InNiPdSn2 [P3m1] by GGA-PBEsol => C33 136.4 GPa, C44 26.18 GPa, ν_H 0.405, longitudinal sound velocity v_l (polycrystalline) 3.829 km/s, shear sound speed (polycrystalline) 1.528 km/s, θ_D^el 191.6 K
Cu4Pd [I4/m] by GGA-PBEsol => C33 212.6 GPa, C44 83.44 GPa, ν_H 0.361, longitudinal sound velocity v_l (polycrystalline) 4.985 km/s, shear sound speed (polycrystalline) 2.323 km/s, θ_D^el 339.9 K
NbRu5Si4 [P4/mmm] by HSE06 hybrid DFT => C33 472.4 GPa, C44 53.29 GPa, ν_H 0.358, longitudinal sound velocity v_l (polycrystalline) 6.624 km/s, shear sound speed (polycrystalline) 3.112 km/s, θ_D^el 445.6 K
Ti4Cr [I4/m] by GGA-PBEsol => C33 237.3 GPa, C44 34.40 GPa, ν_H 0.356, longitudinal sound velocity v_l (polycrystalline) 5.841 km/s, shear sound speed (polycrystalline) 2.759 km/s, θ_D^el 371.6 K
AgIr2CuAl4 [P4mm] by GGA-PBEsol => C33 170.1 GPa, C44 69.89 GPa, ν_H 0.325, longitudinal sound velocity v_l (polycrystalline) 5.003 km/s, shear sound speed (polycrystalline) 2.549 km/s, θ_D^el 353.5 K
KLaO2 [P63/mmc] by PBE0 => C33 103.6 GPa, C44 16.15 GPa, ν_H 0.295, longitudinal sound velocity v_l (polycrystalline) 4.945 km/s, shear sound speed (polycrystalline) 2.666 km/s, θ_D^el 334.0 K
Cu3Ti [P6_3/mmc] by GGA-PBEsol => C33 287.2 GPa, C44 57.60 GPa, ν_H 0.382, longitudinal sound velocity v_l (polycrystalline) 5.166 km/s, shear sound speed (polycrystalline) 2.254 km/s, θ_D^el 325.7 K
LaTiAu2Zn [I-4m2] by GGA-PBEsol => C33 148.1 GPa, C44 34.32 GPa, ν_H 0.398
C4Mo2SiZr [P3m1] by HSE06 hybrid DFT => C33 320.7 GPa, C44 67.69 GPa, ν_H 0.328, longitudinal sound velocity v_l (polycrystalline) 7.342 km/s, shear sound speed (polycrystalline) 3.712 km/s, θ_D^el 531.0 K
Ti2Se3 [R-3c] by GGA-PBEsol => C33 154.6 GPa, C44 69.49 GPa, ν_H 0.263, longitudinal sound velocity v_l (polycrystalline) 5.278 km/s, shear sound speed (polycrystalline) 2.995 km/s, θ_D^el 366.6 K
HfO8SrV2 [P-3m1] by GGA-PBEsol => C33 109.3 GPa, C44 21.44 GPa, ν_H 0.342, longitudinal sound velocity v_l (polycrystalline) 5.000 km/s, shear sound speed (polycrystalline) 2.453 km/s, θ_D^el 329.6 K
BaGa3Si [I4mm] by GGA-PBEsol => C33 107.5 GPa, C44 54.46 GPa, ν_H 0.218, longitudinal sound velocity v_l (polycrystalline) 4.438 km/s, shear sound speed (polycrystalline) 2.666 km/s, θ_D^el 316.9 K
RuTi4 [R-3m] by HSE06 hybrid DFT => C33 329.1 GPa, C44 76.50 GPa, ν_H 0.275, longitudinal sound velocity v_l (polycrystalline) 6.592 km/s, shear sound speed (polycrystalline) 3.672 km/s, θ_D^el 484.3 K
Cu3Ir4Si2 [P-3m1] by GGA-PBEsol => C33 396.6 GPa, C44 101.2 GPa, ν_H 0.333, longitudinal sound velocity v_l (polycrystalline) 5.185 km/s, shear sound speed (polycrystalline) 2.592 km/s, θ_D^el 372.1 K
LaMg2Sr [P4/mmm] by vdW-DF3-opt2 => C33 43.00 GPa, C44 25.83 GPa, ν_H 0.237
AgGaSc2 [P4/mmm] by GGA-PBEsol => C33 117.1 GPa, C44 61.33 GPa, Drude plasma energy ħω_p averaged over directions 4.207 eV, bare in-plane plasma frequency ω_p,ab 4.189 eV, c-axis Drude plasma frequency 4.244 eV, ρ_0λ averaged over transport directions 11.47 10⁻¹⁶ Ω m²